Simulation summary

Formula; System; Method; Remark; Mean phonon-defect scattering rate from the mass change alone (2 THz) [ns⁻¹]; Mean phonon-defect scattering rate from the mass change alone (3 THz) [ns⁻¹]; Mean phonon-defect scattering rate from the mass change alone (4 THz) [ns⁻¹]; Mean phonon-defect scattering rate from the mass change alone (6 THz) [ns⁻¹]; Mean phonon-defect scattering rate from the mass change alone (8 THz) [ns⁻¹]; Mean phonon-defect scattering rate from the mass change alone (12 THz) [ns⁻¹]
3C-SiC; substitutional Zn impurity at the Si site, neutral, 2 unpaired electrons, 1e20 defects/cm³; HSE06 (partly with r2SCAN force constants) + T-matrix and Boltzmann transport; "the same calculation in r2SCAN missed its lab check; leaves out scattering by the defect's spin or reorientation; rough, as its spin state depends on the k-points"; 0.13; 0.81; 3.6; 56; 120; 47